1. amorphous In-Zn oxide (In:Zn = 5:1), In atom (bonded to 5 O; 2.80 Å from the defect) at an O vacancy holding one H (charge +1; as H on metal; the missing O was bonded to 4 In; nearest metals In at 2.0 Å, In at 2.2 Å, In at 2.8 Å, In at 3.0 Å and In at 3.6 Å): LAK on r²SCAN geometries (remark: such values missed their lab check, which had only other elements; a learned potential made the glass) ¹¹⁵In NQCC (C_Q) -432 MHz
2. InGaZnO$_4$ (amorphous, low density, 4.75 g/cm³), In atom (bonded to 5 O at 2.08 to 2.44 Å), defect-free, melt-quenched sample 5: r²SCAN with semicore states (remark: such values missed their lab check, which had only other elements; a learned potential made the glass) ¹¹⁵In NQCC (C_Q) -361 MHz
3. amorphous In-Ga-Zn-O (In:Ga:Zn = 3:1:2), In atom (bonded to 5 O at 2.08 to 2.29 Å), defect-free, melt-quenched sample 1: r2SCAN (remark: such values missed their lab check, which had only other elements; a learned potential made the glass) ¹¹⁵In NQCC (C_Q) 248 MHz, η$_Q$ 0.47
4. In$_2$O$_3$ in the amorphous phase, In atom (neighbours O at 2.11, 2.15, 2.17, 2.21 and 2.25 Å; H at 1.93 Å; nearest metal In at 3.23 Å; 1.93 Å from the defect) at an O vacancy holding two H (charge +2; as one H on metal and a hydroxyl; the missing O was bonded to 4 In; nearest metals In at 1.9 Å, In at 2.2 Å, In at 2.3 Å, In at 2.5 Å and In at 3.7 Å): LAK on r²SCAN geometries (remark: such values missed their lab check, which had only other elements; a learned potential made the glass) ¹¹⁵In NQCC (C_Q) 82 MHz, η$_Q$ 0.80
5. amorphous In-Ga-Zn oxide (In:Ga:Zn = 2:2:1), In atom (bonded to 6 O at 2.10 to 2.29 Å), defect-free, quenched sample 1: HSE06 on r²SCAN geometries (remark: such values missed their lab check, which had only other elements; a learned potential made the glass) ¹¹⁵In NQCC (C_Q) -233 MHz
6. amorphous In-Ga oxide (In:Ga = 1:1), In atom (with a share of the trapped electrons; neighbours O at 2.07, 2.13, 2.20 and 2.22 Å; nearest metal Ga at 2.99 Å; 1.97 Å from the defect) at an O vacancy (charge 0; the missing O was bonded to 3 In; nearest metals In at 1.8 Å, In at 2.0 Å, In at 2.0 Å, Ga at 3.2 Å and In at 3.6 Å): r2SCAN (remark: such values missed their lab check, which had only other elements; a learned potential made the glass) ¹¹⁵In NQCC (C_Q) -213 MHz, η$_Q$ 0.32
7. amorphous In-Ga-Zn-O (In:Ga:Zn = 2:1:1), In atom (bonded to 5 O and 1 H; to 6 O without the defect; 2.29 Å from the defect) at an O vacancy holding one H (charge +1; as H on metal; the missing O was bonded to 3 In and 1 Zn; nearest metals In at 1.9 Å, In at 2.2 Å, In at 2.3 Å, Ga at 3.5 Å and Zn at 3.5 Å): r2SCAN (remark: such values missed their lab check, which had only other elements; a learned potential made the glass; includes a lasting rearrangement of the glass) ¹¹⁵In NQCC (C_Q) 281 MHz, η$_Q$ 0.58
8. amorphous In-Ga oxide (In:Ga = 3:1), In atom (bonded to 6 O; 3.60 Å from the defect) at an O vacancy holding two H (charge 0; as two H on metals; the missing O was bonded to 3 In; nearest metals In at 1.9 Å, In at 2.1 Å, In at 2.1 Å, In at 3.7 Å and In at 3.7 Å): r2SCAN (remark: such values missed their lab check, which had only other elements; a learned potential made the glass) ¹¹⁵In NQCC (C_Q) 158 MHz, η$_Q$ 0.79
9. amorphous In-Ga-Zn-O (In:Ga:Zn = 3:1:1), In atom (bonded to 5 O; to 6 O without the defect; 3.64 Å from the defect) at an O vacancy holding one H (charge -1; as H on metal; the missing O was bonded to 3 In; nearest metals In at 1.8 Å, In at 2.0 Å, In at 2.5 Å, Zn at 2.6 Å and In at 3.6 Å): r2SCAN (remark: such values missed their lab check, which had only other elements; a learned potential made the glass; metals trap two of the electrons, and in HSE06 such forms are almost never as stable as charge +1) ¹¹⁵In NQCC (C_Q) -354 MHz, η$_Q$ 0.37
10. amorphous In-Ga-Zn-O (In:Ga:Zn = 3:2:1), In atom (bonded to 5 O; to 6 O without the defect; 3.69 Å from the defect) at interstitial H (charge -1; as a hydroxyl; nearest metals Zn at 2.6 Å, Ga at 2.6 Å, In at 2.8 Å, Ga at 2.9 Å and Zn at 3.3 Å): r2SCAN (remark: such values missed their lab check, which had only other elements; a learned potential made the glass; metals trap two of the electrons, and in HSE06 such forms are almost never as stable as charge +1; includes a lasting rearrangement of the glass) ¹¹⁵In NQCC (C_Q) 341 MHz, η$_Q$ 0.81
11. amorphous In-Ga-Zn-O (In:Ga:Zn = 5:1:6), In atom (bonded to 6 O; 2.70 Å from the defect) at interstitial H (charge +1; as a hydroxyl; nearest metals Zn at 2.4 Å, Zn at 2.6 Å, In at 2.7 Å, In at 2.9 Å and Zn at 3.0 Å): r2SCAN (remark: such values missed their lab check, which had only other elements; a learned potential made the glass) ¹¹⁵In NQCC (C_Q) -223 MHz, η$_Q$ 0.85
12. amorphous In-Ga-Zn-O (In:Ga:Zn = 1:2:1), In atom (bonded to 6 O; 3.68 Å from the defect) at an O vacancy (charge 0; the missing O was bonded to 3 Ga; nearest metals Ga at 1.6 Å, Ga at 1.8 Å, Ga at 2.4 Å, Zn at 2.7 Å and Ga at 3.5 Å): LAK on r²SCAN geometries (remark: such values missed their lab check, which had only other elements; a learned potential made the glass) ¹¹⁵In NQCC (C_Q) 192 MHz
13. amorphous In-Ga-Zn-O (In:Ga:Zn = 4:1:1), In atom (bonded to 6 O; 3.99 Å from the defect) at an O vacancy holding one H (charge +1; as H on metal; the missing O was bonded to 3 In and 1 Zn; nearest metals In at 2.0 Å, In at 2.2 Å, Zn at 2.3 Å, In at 2.4 Å and Zn at 3.2 Å): r2SCAN (remark: such values missed their lab check, which had only other elements; a learned potential made the glass) ¹¹⁵In NQCC (C_Q) 208 MHz, η$_Q$ 0.82
14. amorphous In-Ga-Zn-O (In:Ga:Zn = 2:3:1), In atom (bonded to 5 O; to 6 O without the defect; 2.60 Å from the defect) at an O vacancy holding one H (charge -1; as H on metal; the missing O was bonded to 2 In, 1 Ga and 1 Zn; nearest metals In at 1.5 Å, In at 1.8 Å, In at 2.6 Å, In at 2.8 Å and Ga at 3.4 Å): HSE06 on r²SCAN geometries (remark: such values missed their lab check, which had only other elements; a learned potential made the glass; metals trap two of the electrons, and in HSE06 such forms are almost never as stable as charge +1) ¹¹⁵In NQCC (C_Q) 178 MHz
15. a-In-Zn-O (cation ratio In:Zn = 2:1), In atom (bonded to 5 O; 3.84 Å from the defect) at interstitial H (charge -1; as H on metal; nearest metals In at 1.9 Å, In at 2.1 Å, In at 3.6 Å, In at 3.7 Å and In at 3.8 Å): HSE06 on r²SCAN geometries (remark: such values missed their lab check, which had only other elements; a learned potential made the glass; usually not the lowest form at this charge) ¹¹⁵In NQCC (C_Q) 261 MHz
16. amorphous In-Ga-Zn-O (In:Ga:Zn = 1:3:2), In atom (neighbours O at 2.05, 2.06, 2.08 and 2.11 Å; nearest metal Zn at 3.10 Å; 3.49 Å from the defect) at interstitial H (charge +1; as a hydroxyl; nearest metals Zn at 2.5 Å, In at 2.7 Å, Zn at 2.8 Å, Ga at 3.0 Å and Zn at 3.0 Å): HSE06 on r²SCAN geometries (remark: such values missed their lab check, which had only other elements; a learned potential made the glass) ¹¹⁵In NQCC (C_Q) 304 MHz, η$_Q$ 0.19